First-principles data

According to ωB97M-V//ωB97X-D3(BJ), the gas-phase dissociation AlH(iBu)⁻ → AlH⁻ + iBu (remark: not checked against measurements) has a 0 K dissociation energy of 2.70 eV.